Computed values

(11-20) NaFeO6I surface [P312, no. 149], film 5.0 angstroms in thickness
functional: r2SCAN+rVV10
net magnetic moment: 0.4 μB per atom